Simulation summary

We ran HSE06 ΔSCF on r2SCAN+rVV10 geometries on a C atom (in C3H9Si; bonded to 3 H and Si; one of 3 alike) of reacted SiMe3(NHSiMe3) (split into C3H10NSi (on Hf) and C3H9Si (on O)) on bare (001) surface of monoclinic HfO2 (coverage 0.95 per nm²) (remark: not checked against measurements; the surface is metastable, as it has a lower form; other products may be lower) and found that its core-level C 1s binding-energy shift (relative to C bonded to 3 H and Si in gaseous SiMe3(NHSiMe3)) is -0.04 eV.

We ran PBEsol ΔSCF on r2SCAN+rVV10 geometries on a C atom (in a molecule with no bond to the surface; bonded to N and 2 C; C-N 1.35 Å, C-C 1.40 to 1.41 Å) of intact adsorbed benzotriazole on α-cristobalite SiO2(101) surface with 2.4 OSi(CH3)3 and 2.4 OH groups per nm² (coverage 0.61 per nm²) (remark: not checked against measurements; one of several forms of this termination) and found that its core-level C 1s binding-energy shift (relative to C bonded to N and 2 C in gaseous benzotriazole, 1.36, 1.39 and 1.41 Å from its heavy neighbours) is -0.84 eV.

We ran r2SCAN ΔSCF on r2SCAN+rVV10 geometries on a C atom (bonded to H, O and 2 C; one of 4 alike) of intact adsorbed Hf(OiPr)4 on a-Al2O3 functionalized with OH at 7.2 groups/nm² (coverage 0.45 per nm²) (remark: not checked against measurements; one small patch, and a learned potential made the glass; the surface is metastable, as it has a lower form) and found that its core-level C 1s binding-energy shift (relative to C bonded to H, O and 2 C in gaseous Hf(OiPr)4) is -0.81 eV, its initial-state part of the C 1s shift (relative to C bonded to H, O and 2 C in gaseous Hf(OiPr)4) is 0.01 eV and its final-state (screening) part of the C 1s shift (relative to C bonded to H, O and 2 C in gaseous Hf(OiPr)4) is -0.82 eV.

When a C atom (bonded to 3 H and Si; C-Si 1.86 Å) of intact adsorbed SiMe3Cl on clean (10-10) surface of β-Si3N4 (coverage 0.76 per nm²) is calculated with PBEsol ΔSCF on r2SCAN+rVV10 geometries (remark: not checked against measurements; at best metastable, as a reacted form is lower), the C 1s photoelectron line shift in binding energy, with C coordinated to 3 H and one Si in TMCS vapor set to zero is 0.82 eV.